Sr<sub>3</sub>SiO<sub>5</sub> (P4/ncc, No. 130) / r2SCAN0 / formation energy per atom -3.24 eV per atom
CaCo2Sb2O8 (Cmc21) / r2SCAN+U / formation energy per atom -1.81 eV per atom
Ba<sub>2</sub>HfO<sub>4</sub> (I4/mmm, No. 139) / HSE / formation energy per atom -3.23 eV per atom
BaSnN<sub>2</sub> (R-3m, No. 166) / r2SCAN+rVV10 / formation energy per atom -0.31 eV per atom
Mo<sub>3</sub>AlGe<sub>5</sub> (C2, No. 5), non-spin-polarized / r²SCAN / formation energy per atom -0.14 eV per atom
InZr<sub>2</sub>Se<sub>4</sub> (P2/m, No. 10) / r2SCAN+rVV10 / formation energy per atom -1.31 eV per atom
K<sub>6</sub>Mg<sub>3</sub>As<sub>4</sub>S<sub>16</sub> (I-43d, No. 220) / HSE / formation energy per atom -0.89 eV per atom
rock-salt BaO (Fm-3m, No. 225) / r²SCAN / formation energy per atom -2.76 eV per atom [experimental value: formation enthalpy -553.5 kJ/mol (NaCl type, 298 K)]
YBiTe<sub>3</sub> (R-3m, No. 166) / r2SCAN+rVV10 / formation energy per atom -0.94 eV per atom
Rb2BaCu (P-3m1) / r²SCAN / formation energy per atom 0.01 eV per atom
Y(O<sub>2</sub>)F (P-42<sub>1</sub>m, No. 113) / r2SCAN+rVV10 / formation energy per atom -2.83 eV per atom
CdZnSb<sub>4</sub>O<sub>8</sub> (P2, No. 3) / r2SCAN+rVV10 / formation energy per atom -1.45 eV per atom